Simulation summary

HSE06 + SOC predicts that hole-type charge carriers in monoclinic Hf2Mg3N6Ti [C2/m] has a Seebeck coefficient at 600 K and a carrier concentration of 1e+18 cm⁻³ of 631 μV/K, a Seebeck coefficient at 600 K and a carrier concentration of 1e+19 cm⁻³ of 435 μV/K, a Seebeck coefficient at 600 K and a carrier concentration of 1e+20 cm⁻³ of 258 μV/K and a Seebeck coefficient at 600 K and a carrier concentration of 1e+21 cm⁻³ of 125 μV/K.

r²SCAN gives orthorhombic O2Te [Ima2] a distance between the nearest tellurium and oxygen atoms of 1.86 angstrom.